DFT results

crystal; space group; theory; Fermi-level DOS including spin-orbit effects [per eV per atom]; atomization energy per atom with SOC [eV atom⁻¹]
HfIr3B4; P63/m; r²SCAN; 0.29; 6.79